formula, symmetry, case, method, remark, result
hexagonal La2O3, P-3m1, "point defect C_O, net spin 1 μB at charge +1 and 2 μB at charge 0, in a metastable form at charge +1", HSE, one charge is never the lowest (negative U); a lower electronic state was found; the host also self-traps holes; such energies were too low in their lab check, vertical emission energy if radiative (hole capture at charge 0) 0.98 eV; vertical photoionization energy (hole release from charge +1) 2.51 eV
beta-Ga2O3, C2/m, "Ca_Ga–V_O center, on the Ga site with 6 O neighbours at a mean 2.00 Å and the O site with 3 Ga neighbours at a mean 1.87 Å, net spin 1 μB at charge 0 and 0 μB at charge -1, in a metastable form at charge 0", HISS, one charge is never the lowest (negative U); the host also self-traps holes; such values missed their lab check, vertical emission energy if radiative (hole capture at charge -1) 1.42 eV; vertical photoionization energy (hole release from charge 0) 4.57 eV
wurtzite AlN, P63mc, "Na on Al's site, net spin 2 μB at charge 0 and 1 μB at charge -1, in a metastable form at charge -1", r²SCAN, such energies were too low in their lab check, vertical emission energy if radiative (electron capture at charge 0) 3.54 eV; vertical photoionization energy (electron release from charge -1) 4.36 eV; vertical emission energy if radiative (hole capture at charge -1) 0.55 eV; vertical photoionization energy (hole release from charge 0) 1.36 eV
4H-SiC, P63mc, "F on C's site next to a vacancy of C, on the quasi-cubic site of C and the quasi-cubic site of C, net spin 0 μB at charge +3 and 1 μB at charge +2, in a metastable form at charge +3", HSE, such energies were too low in their lab check, vertical emission energy if radiative (electron capture at charge +3) 1.61 eV; vertical photoionization energy (electron release from charge +2) 2.75 eV; vertical emission energy if radiative (hole capture at charge +2) 0.39 eV; vertical photoionization energy (hole release from charge +3) 1.53 eV